Computed values

Task: estimate the optB88-vdW result for neutral Sn on the Se site (SnSe) (next to 1 Pd and 2 Sn) in monoclinic SnPdSe₄ (#12) (36-atom cell, μ_i = μ_i(pure element)) (remark: doubtful: it includes the strain energy of another functional's geometry).
Answer: E_f 0.73 eV

Q: What does MACE-MPA-0 (machine-learned potential) give for a neutral vacant Au site (VAu) (site 1 of 5) in monoclinic Au₉Ti (#12) (Au-rich environment, 30 atoms per supercell)?
A: The E_f is 0.42 eV.

Q: What does HSE06 give for the neutral B interstitial (Bᵢ) in hexagonal Zn₅Ag (#189) (Zn-rich environment, 36 atoms per supercell) (remark: doubtful: it includes the strain energy of another functional's geometry)?
A: The E_f is 3.33 eV.

Q: What does rev-vdW-DF2 give for neutral Al on the Cr site (AlCr) in cubic Al₇Cr (#225) (Al-rich environment, 32 atoms per supercell) (remark: doubtful: it includes the strain energy of another functional's geometry)?
A: The E_f is -0.06 eV.

Q: What does MS0 give for a neutral vacant W site (VW) (next to 4 Nb, 2 Ta and 2 W) in tetragonal W₅Nb₂Ta (#139) (32-atom cell, μ_i = μ_i(pure element)) (remark: doubtful: it includes the strain energy of another functional's geometry)?
A: The E_f is 3.68 eV.

Task: estimate the PBEsol result for a neutral Cu-on-Nb antisite (next to 10 Co, 2 Cu, 3 Nb and 1 Ta) in TaNb3Co6Cu2 (Cm) (36-atom cell, from the pure elements).
Answer: E_f 0.39 eV

Q: What does r2SCAN give for neutral La on the Ca site (LaCa) in rhombohedral LaCaPTe (#160) (28-atom cell, μ_i = μ_i(pure element)) (remark: doubtful)?
A: The E_f is -0.41 eV.

Task: estimate the r²SCAN+D3(BJ) result for a neutral Zn-on-Te antisite (site 4 of 8) in Hg5Zn3Te8 (P1) (32-atom cell, from the pure elements).
Answer: E_f 2.45 eV

Q: What does PBEsol give for a neutral vacant Al site (VAl) (18-fold site) in hexagonal AlCrZrC (#187) (32-atom cell, μ_i = μ_i(pure element))?
A: The E_f is 2.41 eV.

Task: estimate the PBEsol result for a neutral vacant Zn site (VZn) (site 2 of 3) in orthorhombic SnZn₅Ca₆ (#71) (24-atom cell, μ_i = μ_i(pure element)).
Answer: E_f 0.66 eV

Task: estimate the r²SCAN+rVV10 result for neutral Se on the S site (SeS) (site 1 of 3) in monoclinic ordered PbS₀.₇₅Se₀.₂₅ (#10) (32-atom cell, μ_i = μ_i(pure element)).
Answer: E_f 0.16 eV

Task: estimate the MACE-MPA-0 (machine-learned potential) result for a neutral Te vacancy (site 1 of 3) in Sc5SiTe5 (P-1) (33-atom cell, from the pure elements).
Answer: E_f 2.70 eV

Task: estimate the optB88-vdW result for neutral Br on the Cl site (BrCl) in a sheet of AgBrCl (36-atom cell, μ_i = μ_i(pure element)) (remark: doubtful: it includes the strain energy of another functional's geometry).
Answer: E_f 0.06 eV

Q: What does HSE06 give for a neutral vacant Cs site (Va_Cs) (7-fold site) in monoclinic VNaCs₂O₄ (#11) (32-atom cell, μ_i = μ_i(pure element)) (remark: doubtful: it includes the strain energy of another functional's geometry)?
A: The E_f is 4.85 eV.

Q: What does rev-vdW-DF2 give for a neutral Se vacancy (site 2 of 5) in Hf4SnSe10 (C2/m) (30-atom cell, from the pure elements) (remark: doubtful: it includes the strain energy of another functional's geometry)?
A: The E_f is 2.17 eV.

Task: estimate the HSE06 result for the neutral C interstitial (Cᵢ) in orthorhombic Pd₅Ti₃ (#72) (Pd-rich environment, 32 atoms per supercell) (remark: doubtful: it includes the strain energy of another functional's geometry).
Answer: E_f 0.12 eV

Task: estimate the r2SCAN result for the neutral O self-interstitial (Oᵢ) in trigonal ZrSc₂Ba₃O₉ (#164) (30-atom cell, μ_i = μ_i(pure element)).
Answer: E_f 0.80 eV

Task: estimate the LDA result for the neutral Cd self-interstitial (Cdᵢ) in monoclinic ordered Mg₀.₅Cd₀.₅Se₀.₇₅Te₀.₂₅ (#8) (32-atom cell, μ_i = μ_i(pure element)) (remark: doubtful: it includes the strain energy of another functional's geometry).
Answer: E_f 1.89 eV

Task: estimate the r2SCAN result for a neutral H interstitial in SnGe5Si8 (R3m) (42-atom cell, from the pure elements).
Answer: E_f 1.43 eV

Task: estimate the PET-OMat-S+D3(BJ) (machine-learned potential) result for neutral S on the Se site (SSe) in monoclinic Cd₂Rb₂SSe₂ (#12) (28-atom cell, μ_i = μ_i(pure element)).
Answer: E_f -0.14 eV

Q: What does PBEsol give for the neutral C interstitial (Cᵢ) in cubic GaSc₃ (#221) (Sc-rich environment, 32 atoms per supercell)?
A: The E_f is -1.97 eV.

Q: What does PBEsol give for a neutral vacant N site (VN) (site 3 of 7) in monoclinic Ga₇InN₇As (#6) (32-atom cell, μ_i = μ_i(pure element))?
A: The E_f is 1.53 eV.

Task: estimate the LDA result for the neutral H interstitial (Hᵢ) in tetragonal GaY₂Si₂ (#127) (30-atom cell, μ_i = μ_i(pure element)) (remark: doubtful: it includes the strain energy of another functional's geometry).
Answer: E_f -0.08 eV

Task: estimate the r2SCAN result for a neutral vacant Sc site (VSc) (16-fold site) in monoclinic Al₇Cu₂Sc₃ (#12) (36-atom cell, μ_i = μ_i(pure element)).
Answer: E_f 2.99 eV